Computed values

## zinc-blende GaAs (F-43m), complex formed by an O dopant on an As site and a Ga antisite on the As site, charge 0, spin 1/2, about C1 symmetry, nucleus: Ga with 3 As at 2.44 to 2.49 Å and 1 Ga at 2.50 Å, 2.5 Å from the atom with the most spin
DD-PBE0 on HSE06 geometries results
site spin magnetisation (Voronoi-cell integration): 0.170 electrons

## AlHCl2/D0_23-ZrAl3(110) (Al-terminated)
r²SCAN+rVV10//rev-vdW-DF2 results
remark: the same calculation in rev-vdW-DF2 missed its lab check
binding energy to the surface (negative if bound): -2.34 eV
formation energy, ΔE_form, using solid Al, HCl gas and H2 gas as references: -4.02 eV

## a-GaZnO (Ga:Zn = 1:1), O atom (bonded to 2 Ga and 1 Zn; 3.87 Å from the defect) at interstitial H (charge +1; as a hydroxyl; nearest metals Zn at 2.5 Å, Ga at 2.5 Å, Zn at 2.5 Å, Zn at 2.6 Å and Ga at 2.8 Å)
r2SCAN results
remark: not checked against measurements; a learned potential made the glass; includes a lasting rearrangement of the glass; without the cell's charged background, about 0.2 eV higher per unit of positive charge; with the core hole its sign may differ
initial-state O 1s core-level shift (CLS) from the mean O binding energy in the defect-free film: 0.27 eV
initial-state ΔBE(O 1s) vs. the same atom without the defect: 0.12 eV

## SiO2/Si(111) interface, interstitial H (charge -1; 2.4 Å into the amorphous SiO2 from the interface; nearest its centre are H at 0.0 Å, H at 0.7 Å and O at 2.4 Å) in a stack
PBEsol on HSE06 geometries results
remark: atoms' shifts narrowly missed their lab check; one small model of the interface; a bond of the stack has broken
initial-state shift in the 2p binding energy of one silicon atom caused by the defect centered 3.8 Å away: -0.17 eV

## a single Pd adatom on monolayer 1T-PtSe2
PBEsol results
remark: the same calculation in r2SCAN+rVV10 missed its lab check on barriers
lowest-barrier direction's hop activation energy: 0.255 eV

## monoclinic HfO2, complex formed by a W dopant on a Hf site and a Mg dopant on a Hf site, charge -2, spin 1, about C1 symmetry, nucleus: Hf with 7 O at 2.04 to 2.24 Å, 3.42 Å from the atom with the most spin
r²SCAN on HSE06 geometries results
remark: hardly checked against measurements for such a metal; the isotropic part lacks core polarization
isotropic hyperfine coupling constant of ¹⁷⁷Hf: 5.19 MHz
¹⁷⁷Hf anisotropic hyperfine parameter b (A∥ = a + 2b): 0.15 MHz

## 4H-SiC, Be dopant on a C site, 4H polytype, charge +3, spin 1/2, on the quasi-cubic site of C, about C1 symmetry, nucleus: Si with 3 C at 1.84 to 1.93 Å and 1 Be at 2.37 Å, 3.15 Å from the atom with the most spin
DD-PBE0 on HSE06 geometries results
remark: the isotropic part lacks core polarization
A_iso(²⁹Si): -50.3 MHz
b(²⁹Si) (A∥ = a + 2b): -7.38 MHz

## transition state of the gas-phase ligand exchange MoH2(EtCp)2 + AlH3 → MoH3(EtCp) + AlH2(EtCp), triplet pathway
ωB97X-D3(BJ) results
excess of spin-up over spin-down electrons on the first reactant's atoms: 1.93

## bare (100)-oriented ZrN surface, ordered monolayer of the thiol C10H5F17S (R-SH → RS* + ½ H2, R = 1H,1H,2H,2H-perfluorodecyl), 2-molecule cell, 3.18 molecules/nm²
optB88-vdW on rev-vdW-DF2 geometries results
remark: not checked against measurements
reaction energy per molecule relative to the uncoated surface and gas-phase molecules (negative = favorable): -3.03 eV

## Rh(111) (clean), band of the skeletal bend at N bonded to two C and two Rh (mixed with the skeletal bend at Rh bonded to N and 9 Rh; the lower in wavenumber of 2 such; one mode per cell) at the reacting site before the step NMe2* + H* → HNMe2 (earlier: HNMe2 dissociates at a bond to H), 1.0 nm² supercell
PBEsol results
remark: such values missed their lab check in r2SCAN+rVV10
band position (harmonic approximation): 306 1/cm

## amorphous In-Ga-Zn oxide (In:Ga:Zn = 3:2:1), O atom (bonded to 1 In, 1 Ga and 1 Zn at 1.85 to 2.16 Å), defect-free, quenched sample 5
r²SCAN with semicore states results
remark: such values missed their lab check; a learned potential made the glass
¹⁷O quadrupole coupling C_Q (eQV_zz/h): 4.46 MHz

## β-Ga2O3 (C2/m), F on O's site next to a vacancy of Ga, charge -1, spin 1/2, on the Ga site with 4 O at a mean 1.84 Å and the O site with 3 Ga at a mean 1.91 Å, about Cs symmetry, nucleus: F with 2 Ga at 1.95 to 1.96 Å, part of the defect, 7.44 Å from the atom with the most spin
DD-PBE0 on HSE06 geometries results
isotropic ¹⁹F hyperfine coupling constant: 0.29 MHz
anisotropic hf coupling A_aniso of ¹⁹F (A∥ = A_iso + 2A_aniso): -0.22 MHz
site spin magnetisation (Voronoi-cell integration): 0.000 electrons

## α-cristobalite SiO2(101) with 4.9 single silanols per nm², reaction O-Fe(C5H5)* + H2 → O-FeH* + CpH (co-reactant's ligand exchange; following O-H* + FeCp2 → O-Fe(C5H5)* + CpH; the grafted Fe is bonded to one O and one OH of the surface), 1.63 nm² cell
r²SCAN+rVV10 results
remark: not checked against measurements
pre-reaction adsorption energy, negative when bound: -0.06 eV
energy of the separated products relative to the separated reactants: 1.32 eV
energy of reaction from isolated reactants to adsorbed products, before any product desorbs: 0.24 eV
desorption energy of the volatile product: 1.09 eV

## [Ca(C3H3O4)(H2O)6]⁺(aq) + H2O(aq) ⇌ [Ca(C3H2O4)(H2O)7](aq) + H⁺(aq), ligand, in any protonation state: malonate
PBE0-D3(BJ)/SMD//B3LYP-D4 with 12 explicit outer waters results
remark: the same calculation in ωB97M-V/SMD missed its lab check; the method's mean absolute error on like measurements is 2.2 log units
pK_a at 25 °C: 2.9

## near-interfacial O_i defect in an a-HfO2/a-In2O3 stack, a-HfO2, 0.0 Å from interface 1, neighbours 1 Hf + 2 O at q = +2, 2 Hf + 1 In at q = -2
TASK results
remark: one site in one model; shallow levels aren't counted
energetically favored charge state with the Fermi level at the top of the valence band of amorphous In2O3: 1 e
stable charge state at the CBM of amorphous In2O3: -2 e

## one added water molecule, intact or split into two hydroxyls, in amorphous In-Ga oxide (In:Ga = 1:5), at a site beside a void where it rests at charge 0 as two hydroxyls, with O bonded to Ga at 1.97 Å, Ga at 2.12 Å, and O bonded to Ga at 1.93 Å, In at 2.17 Å, Fermi level at the conduction band minimum, against water vapour
HISS results
remark: a learned potential made the glass; not checked against measurements, and a related check on crystals missed; without dispersion; one site in one model
defect formation energy E^f[X^q] for q = 0: -0.95 eV

## the reaction Ti(C6H6)2* → Ti(C6H6)* + C6H6* on Si-terminated C54-TiSi2(111) precovered with 1.7 C6H6 per nm², 1.82 nm² cell
rev-vdW-DF2 results
remark: this method missed its lab check on clean surfaces' barriers; the path may rise further; only an estimate, as no saddle converged
E_a from the adsorbed reactant: 0.91 eV

## amorphous phase of In-Ga-Zn-O with 2:3:1 cation stoichiometry, Ga atom (neighbours O at 1.84, 1.85 and 1.86 Å; H at 1.56 Å; nearest metal Ga at 3.13 Å; 1.56 Å from the defect) at an O vacancy holding two H (charge 0; as two H on metals; the missing O was bonded to 1 In and 2 Ga; nearest metals Ga at 2.0 Å, In at 2.1 Å, Ga at 2.5 Å, In at 3.0 Å and Ga at 3.4 Å)
HSE06 on r²SCAN geometries results
remark: such values missed their lab check; a learned potential made the glass
C_Q(⁷¹Ga): 17.4 MHz
electric field gradient asymmetry parameter: 0.87

## PtSSe (Se-Pt-S from the bottom) on HfS2 bilayer with the top layer displaced halfway from the AbC AcB toward the AbC BaC stacking, sites labeled bottom to top, uppercase for anions and lowercase for cations, strained to the same lattice parameter
HSE06-D3(BJ) on r²SCAN+rVV10 geometries results
remark: not checked against measurements; sensitive to the layer spacing, which this method didn't relax
stacking energy ΔE_stack relative to the AbC AcB registry: 31.97 meV per unit cell

## polar Pca2₁ phase of Hf0.5Zr0.5O2 with 3.12 cat.% Zn and compensating vacancies on 1.56% of O sites, ε = +2% (biaxial), (001) film, Zr16Hf15ZnO63 SQS supercell, uniform P reversal, oxygen moving across the cation planes via a Pbcm structure
r²SCAN+rVV10 results
remark: not checked against measurements
ferroelectric switching barrier: 149.2 meV per formula unit
end-point energy difference of the switching path (final minus initial) at fixed dopant arrangement: 0.7 meV per formula unit
½ΔP on switching, c-axis component: 69.7 μC/cm2

## aqueous conversion of [Ce(O2)(H2O)7]²⁺ (distorted tricapped trigonal prismatic, singlet, ligand bound by 2 O) to [Ce(O2)(H2O)6]²⁺ (dodecahedral, singlet, ligand bound by 2 O), balanced by liquid water; ligand, in any protonation state: peroxide
LC-ωPBE-D3(BJ)/SMD//B3LYP-D4 with no outer waters results
remark: not checked against measurements
standard Gibbs free energy change at 25 °C: -11.2 kJ/mol

## NH3-assisted hydrolysis of the Ge–Si bond in the SiGe cluster model GeH2(SiH3)-SiH3 in aqueous solution, 3 extra explicit H2O, [etchant] = 1 M, direct route, no adduct
LC-ωPBE-D3(BJ)/SMD//B3LYP-D4 results
remark: this method missed its lab check; ωB97M-V's barriers for Ge and SiGe are far above those from measured etch rates
base-10 logarithm of the per-bond Eyring rate in s⁻¹ at 25 °C and an etchant concentration of 1 mol L⁻¹: -15.2

## thermal ALD of CoSi2 on Si-terminated CoSi2(111) from Co(tmeda)Cl2, then SiH3N(CH3)2, doses: 10 Pa for 2 s then 100 Pa for 10 s, with 5 s purges, tmeda: tetramethylethylenediamine
a mean-field microkinetic model on optB88-vdW//rev-vdW-DF2 (worse than guessing on published processes) results
remark: this model missed its lab check; growth from the precursor alone may be false; the precursor already loosens a ligand as it lands; the model has no sink for the precursor's carbon, so any that stays limits growth; some by-products' volatility is assumed; saturation is unsure, as dense layers rebuild the surface; self-limited growth; the amount may depend on the film's assumed reach
net Co loading per cycle at T = 400 °C: 22 atoms/nm²

## a-InZnO (In:Zn = 2:1), In atom (bonded to 5 O; 2.70 Å from the defect) at interstitial H (charge +1; as a hydroxyl; nearest metals In at 2.6 Å, In at 2.7 Å, In at 2.7 Å, Zn at 2.8 Å and In at 2.9 Å)
HSE06 on r²SCAN geometries results
remark: such values missed their lab check, which had only other elements; a learned potential made the glass; includes a lasting rearrangement of the glass
¹¹⁵In NQCC (C_Q): -185 MHz